Calculations on a Zn atom (bonded to 4 O at 1.87 to 2.13 Å) (the higher in coupling of 2 such) in amorphous In-Ga-Zn oxide (In:Ga:Zn = 1:1:4) (defect-free, quenched sample 2) with HSE06 on r2SCAN geometries (remark: such values missed their lab check; a learned potential made the glass; the sign means little, as η is near 1) yield a ⁶⁷Zn C_Q of -29.8 MHz.
Calculations on a MoSe2/WSe2/WSe2 trilayer with AbA BaB AbA stacking (bottom to top) (sites labeled bottom to top, uppercase for anions and lowercase for cations, strained to the same lattice parameter) with optB86b-vdW (remark: not checked against measurements) yield an interlayer gap d between layers 1 and 2 from the bottom, measured between facing atomic planes of 3.180 Å and an interlayer gap d between layers 2 and 3 from the bottom, measured between facing atomic planes of 3.188 Å.
Calculations on the reaction O-H* + Ru(tmm)(CO)3 → O-Ru(CO)3(tmm·H)* (Ru(tmm)(CO)3 = tricarbonyl(trimethylenemethane)ruthenium) at a full inhibitor layer of acetic acid (bound by AcOH + OH* → C2H3O2* + H2O; 4.1 per nm²), less one molecule per cell, on amorphous TiO2 with 4.1 OH/nm² (in-plane cell area 1.46 nm², pressure of the gas 10 Pa) with transition-state theory on ωB97M-V//r2SCAN+rVV10 (remark: not checked against measurements; one patch of a glass that a learned potential made; the product can fall back, so it assumes a further step that takes 1 s; with estimated vibrations) yield a log10 of net reaction events per site per second at 150 °C, disregarding competing reactions of -7.1, a log10 of net reaction events per site per second at 250 °C, disregarding competing reactions of -6.0 and a log10 of net reaction events per site per second at 350 °C, disregarding competing reactions of -5.7.
Calculations on the O vacancy paired with H in an interstitial position in m-ZrO2 (charge 0, at a 3-fold site of O, C1 symmetry, local vibrational mode: the 2nd highest of 2) with HSE06 at r2SCAN's lattice (remark: the H fills the vacancy) yield a harmonic vibrational frequency of 1120 cm^-1.
Calculations on gaseous Si(OEt)3⁺ (singlet, cation of: triethoxosilicon) with ωB97X-D3(BJ) yield a ZPVE of 5.887 eV.
With r²SCAN, we obtain for a Zn atom (bonded to 4 O; 3.07 Å from the defect) at an O vacancy (charge 0; the missing O was bonded to 2 Ga and 1 Zn; nearest metals Ga at 1.5 Å, Ga at 1.6 Å, Zn at 1.9 Å, Zn at 3.1 Å and Ga at 3.7 Å) in low-density amorphous structure of InGaZnO4 at 5.24 grams per cubic centimetre (remark: not checked against measurements; a learned potential made the glass; with the core hole its sign may differ) an initial-state Zn 1s core-level binding energy shift relative to the Zn average in the defect-free film of 0.17 eV and an initial-state zinc 1s core-electron binding energy minus that of the same atom without the defect of 0.38 eV.
With LAK on r2SCAN geometries, we obtain for an O atom (bonded to 3 In and 1 Zn; 3.95 Å from the defect) at interstitial H (charge +1; as a hydroxyl; nearest metals Zn at 2.2 Å, In at 2.5 Å, In at 2.6 Å, In at 2.7 Å and In at 2.9 Å) in non-crystalline In–Ga–Zn oxide with [In]:[Ga]:[Zn] = 10:1:1 (remark: such values missed their lab check; a learned potential made the glass) an electric quadrupole coupling constant C_Q of the O-17 nucleus of 1.82 MHz.
With LDA, we obtain for a bilayer of GaSe-type In2SSe (Se-In-In-S from the bottom) on InSe midway between AbbA BccB and AbbA CaaC stacking (sites labeled bottom to top, uppercase for anions and lowercase for cations, strained to the same lattice parameter) (remark: not checked against measurements) a relative stacking energy (AbbA BccB set to zero) of 19.50 meV per unit cell, a van der Waals gap (distance between facing atomic planes) of 3.041 Å and a potential step (top vacuum minus bottom vacuum) of -202.9 mV.
Calculations on the Ar–La pair (neutral atoms, isolated) (most stable electronic state found) with scalar-relativistic r2SCAN yield a HOMO eigenvalue at an interatomic distance of 2 Å of -2.83 eV, a HOMO eigenvalue at an interatomic distance of 2.2 Å of -2.52 eV, a HOMO eigenvalue at an interatomic distance of 2.4 Å of -2.68 eV, a HOMO eigenvalue at an interatomic distance of 2.6 Å of -2.82 eV, a HOMO eigenvalue at an interatomic distance of 2.8 Å of -2.95 eV and a HOMO eigenvalue at an interatomic distance of 3 Å of -2.67 eV.
Calculations on the gas-phase dissociative ionization e⁻ + TiH4 → TiH3⁺ (rearranged) + H + 2 e⁻ with PBE0-D3(BJ)//ωB97X-D3(BJ) (remark: not checked against measurements) yield an E_th (thermochemical, 0 K) of 9.24 eV.
Calculations on the gas-phase ion-pair formation e⁻ + AsOF3 → AsF3⁺ + O⁻ + e⁻ with B2GP-PLYP-D3(BJ)//ωB97X-D3(BJ) (remark: not checked against measurements) yield an E_th (thermochemical, 0 K) of 13.66 eV.
Calculations on a suspended (111)-oriented film, 1.86 nm in thickness, of Cu (space group Fm-3m) (slab of 9 atomic layers, ordered H adlayer (9 atoms/nm²) on the top surface, 300 K, transport along [10-1]) with PBEsol on rescaled r2SCAN geometries (remark: not checked against measurements) yield a ballistic conductance per unit width of 19.4 G₀/nm, a ballistic conductance normalised to cross-sectional area of 0.810 ×10¹⁵ S/m², a ballistic conductance per unit area relative to bulk of 0.684, a ratio of electrical conductivity to that of the bulk for a common constant relaxation time of 0.509 and a ballistic conductance relative to the clean film along the same crystal direction of 0.677.
Calculations on the gas-phase electron-impact dissociative ionization RuHCl3 + e⁻ → H⁺ + RuCl3 + 2e⁻ with ωB97M-V//ωB97X-D3(BJ) (remark: not checked against measurements; a ground state's spin is unsure) yield an E_th (thermochemical, 0 K) of 15.78 eV.
Calculations on the second transition state in the aqueous cleavage of the Si-O bond of Si(OH)3-OSiH3 (a cluster model of SiO2) by water (helped by H3PO4) (3 further explicit waters, etchant at 1 mol/L, associative path; at this point: H transfer) with ωB97M-V/SMD//B3LYP-D4 yield a Wiberg bond index of the Si–O bond to the leaving group of 0.55, an IAO-derived charge of the silicon center of 1.87 e and a partial charge on the leaving oxygen from intrinsic atomic orbital analysis of -1.01 e.
With rev-vdW-DF2, we obtain for Sc(C2H5)Cl2 adsorbed on Al/Sc-terminated Al3Sc(111) (remark: this method missed its lab check) an energy of formation from Sc(s), CH4(g), HCl(g) and H2(g) of -4.03 eV.
Calculations on P in an interstitial position in Rh (space group Fm-3m) (most favorable position, P 6-fold coordinated by Rh) with r²SCAN yield a lowest of the three local vibrational mode energies of P (host atoms fixed) of 58 meV, a second-lowest of the three local vibrational mode energies of P (host atoms fixed) of 58 meV and a highest of the three localised-mode energies of phosphorus (frozen host) of 58 meV.
Calculations on LiTaO3 (space group R3c) (LiNbO3-type structure, in uniaxial strain normal to (0001), lateral lattice held) with r²SCAN (remark: past the first instability in r2SCAN) yield a σ_true at 12% tensile strain of 25.7 GPa, a σ_true at 15% tensile strain of 28.9 GPa, a σ_true at 16.8% tensile strain of 30.3 GPa, a σ_true at 17.5% tensile strain of 30.7 GPa, a σ_true at 18% tensile strain of 30.9 GPa and a σ_true at 18.4% tensile strain of 29.7 GPa.
Calculations on the reaction [C2H5O]* + Ru(tmm)(CO)3 → [C2H5O]Ru(tmm)(CO)2* + CO (Ru(tmm)(CO)3 = tricarbonyl(trimethylenemethane)ruthenium) at a full inhibitor layer of ethanol (bound by EtOH + OH* → C2H5O* + H2O; 5.6 per nm²) on Cu2O(100) with 5.6 bridging OH per nm² (a model of copper's native oxide) (1.43 nm² cell, gas at 10 Pa) with transition-state theory on r2SCAN+rVV10 (remark: not checked against measurements; from a constrained structure, not a true saddle; the final products' energy is unknown; with estimated vibrations) yield a log10 of net reaction events per site per second at 150 °C, disregarding competing reactions of -42.2, a log10 of net reaction events per site per second at 250 °C, disregarding competing reactions of -34.3 and a log10 of net reaction events per site per second at 350 °C, disregarding competing reactions of -28.9.
With r2SCAN+rVV10, we obtain for defective monoclinic Hf0.5Zr0.5O2 (P21/c) containing non-charge-compensated O vacancies, 1.56% of O sites (polar-phase (001) in-plane lattice, ε_∥ = -2%, this phase in its lowest-energy epitaxial orientation, single quasirandom Hf16Zr16O63 supercell) an effective coordination number of hafnium of 6.7, an average bond distance of Hf to its bonded neighbors of 2.110 Å, an effective coordination number of zirconium of 6.4, an average bond distance of Zr to its bonded neighbors of 2.118 Å, an effective coordination number of oxygen of 3.4 and an average bond distance of O to its bonded neighbors of 2.114 Å.
Calculations on the gas-phase dissociative electron attachment e⁻ + MeCHO → HCO⁻ + CH3 (parent molecule: acetaldehyde) with PBE0-D3(BJ)//ωB97X-D3(BJ) (remark: not checked against measurements) yield an E_th (thermochemical, 0 K) of 3.33 eV.
Calculations on an In atom (bonded to 6 O; 3.78 Å from the defect) at an O vacancy (charge +2; the missing O was bonded to 2 In and 2 Ga; nearest metals In at 2.2 Å, Ga at 2.4 Å, In at 2.5 Å, Ga at 2.6 Å and Ga at 3.4 Å) in amorphous In-Ga oxide (In:Ga = 3:1) with r²SCAN (remark: not checked against measurements; a learned potential made the glass; includes a lasting rearrangement of the glass; without the cell's charged background, about 0.2 eV higher per unit of positive charge; with the core hole its sign may differ) yield an initial-state In 1s core-level binding energy shift relative to the In average in the defect-free film of 0.01 eV and an initial-state indium 1s core-electron binding energy minus that of the same atom without the defect of 0.35 eV.
Calculations on the gas-phase reaction Hf(NMe2)3(OSiH3) → Hf(NMe2)2(OSiH3) + NMe2 with CCSD(T)//PBE0-D3(BJ) (remark: not checked against measurements) yield a bond dissociation enthalpy, ΔH_298 of 396.6 kJ mol⁻¹.
With ωB97M-V//ωB97X-D3(BJ), we obtain for gaseous GeH⁻ (anion of: germylidyne radical) a ground-state spin multiplicity (2S + 1) of 3.
With PBE0-D3(BJ)//ωB97X-D3(BJ), we obtain for the reaction Rh(CO)(PH3)(g) + e⁻ → Rh(PH3)⁻(g) + CO(g) (remark: not checked against measurements; a ground state's spin is unsure) an E_th (thermochemical, 0 K) of 1.47 eV.